## I5La5Ni (C2/m, monoclinic)
HSE results
density: 6.03 g/cm³
energy relative to competing phases: 24 meV atom⁻¹

## CuGaSTe (Cc, monoclinic)
r2SCANh results
ε(0): 10.8